| compound | space group | system | method | remark | result |
|---|---|---|---|---|---|
| Sn2Ge2SSe2Te | Pm | at 4.5 GPa | HSE06@PBE | doubtful: the step to a band edge, which was taken from another method's bands, may not hold here | calculated E_gap 0.4 eV |
| CuAgCl2 | R3m | - | PET-OMAD-S (machine-learned potential) | - | formation energy per atom -0.4 eV atom⁻¹ |
| MnOF | Pnma | (100)-plane biaxial strain: -1% | rev-vdW-DF2 | - | volume per atom 11 Å³ per atom |
| Al3Ta2C4 | P63/mmc | (11-20)-plane biaxial strain: -2% | DFT (r2SCAN) | - | perpendicular strain ε_⊥ along the (11-20) normal 1.431 % |
| AuMnAg4O5 | Cmcm | - | DFT (r2SCAN) | - | magnetic moment per atom 0.0 μ_B/atom |
| Al2InN3 | Cm | - | DFT (PBEsol) | - | calculated E_gap 1.6 eV |
| Co4GeSi3 | R3 | shear strain of +1.5% between the [0001] and [11-20] directions | GFN1-xTB (tight binding) | - | total energy per atom referenced to zero strain 0.682 meV atom⁻¹; tangential stress 1.250 GPa |
| Mo5Nb | Cmmm | - | DFT (PBEsol) | - | calculated E_gap 0.0 eV |
| NbTaO2S2 | Cm | (100)-plane biaxial strain: +2.4% | DFT (LDA) | - | electronic DOS in a window of about ±0.2 eV centered on the Fermi energy 0.443 states/eV per atom |
| MoTaSe2Te2 | P3m1 | (0001)-plane biaxial strain: +1.6% | rev-vdW-DF2 | - | cell length a 3.545 Å; lattice parameter c 13.41 Å; mass density 7.847 g cm⁻³; avg. NN distance r_NN 2.653 Å; d_min(Mo–first shell) 2.583 Å; largest Mo–ligand distance in the first coordination shell 2.745 Å |
| ZnMg4O5 | I4/m | - | MACE-MPA-0 (machine-learned potential) | without LO-TO splitting | highest optical phonon frequency at Γ 492 1/cm |
| RuMoCN | P-6m2 | - | DFT (PBEsol) | - | cell length a 2.867 Å; lattice parameter c 11.09 Å; mass density 9.383 g cm⁻³; avg. NN distance r_NN 2.132 Å |